Task: estimate the r2SCAN result for ZrScN (No. 187).
Answer: G-modulus 68 GPa and E-modulus 172 GPa